We ran PET-MAD-S 1.6 (machine-learned potential) on PbAlPd2 in P2_1/c and found that its volume is 18.4 Å³/atom.
When TaCo2Cu in Fm-3m is calculated with PBEsol, the volume is 12.0 Å³/atom.
When InCo2Nb2 in P4/mbm (uniaxial strain ε = +3% along [100]) is calculated with GAM, the volume is 15.7 Å³/atom.
When ordered Cd0.5Hg0.25Zn0.25S in R3m is calculated with PBEsol, the volume is 23.5 Å³/atom.
We ran EAM (force field) on Al4CuNi in P3m1 (remark: doubtful: it relaxed to a cell whose proportions differ from the given one's by over 8%) and found that its volume is 15.0 Å³/atom.
When In2Au4Ca in I4/mmm is calculated with PBEsol, the density of states within about 0.2 eV of the Fermi level is 0.294 states/eV per atom.
We ran r2SCAN on SnHgAg2STe3 in Cm ((010) plane strained biaxially by +1.6%) and found that its strain normal to the (010) plane is -1.429 %.
When C18H4I4N4S4 in P-1 is calculated with rVV10, the volume is 15.7 Å³/atom.
We ran BLYP on Pb2CaTe3 in Immm (uniaxial strain ε = -0.5% along [010]) and found that its mean electron mass is 0.17 m_e.
When InCa in Pm-3m (in the CaLi lattice) is calculated with WC+SOC, the density of states within about 0.2 eV of the Fermi level is 0.546 states/eV per atom and the mean Fermi velocity is 8.426 10⁵ m/s.
We ran r2SCAN+rVV10 on ordered Ge0.75Si0.25C in P-6m2 and found that its theoretical smallest direct gap is 1.693 eV.
When Y3La5Sb8 in R-3m ((0001) plane strained biaxially by +1.5%) is calculated with vdW-DF3-opt1, the volume is 32.4 Å³/atom.
When Ni2Mn in C2/m is calculated with N12, the density of states within about 0.4 eV of the Fermi level is 1.212 states/eV per atom and the largest spin moment on one atom is 2.914 μB.
We ran rev-vdW-DF2 on SnSSe in P6_3mc ((0001) plane strained biaxially by +3%) and found that its volume is 25.6 Å³/atom.
We ran PBEsol on AuCaAs in P-6m2 (uniaxial strain ε = -1.2% along [1-100]) and found that its reflectance at 589 nm is 45.94 %, its refractive index at 589 nm is 3.635, its extinction coefficient at 589 nm is 2.327, its refractive index at 193 nm is 1.657 and its extinction coefficient at 193 nm is 1.756.
When InPt2Cr in P4/mmm ((001) plane strained biaxially by -2.4%) is calculated with MN15-L, the net moment is 0.00 μB/atom.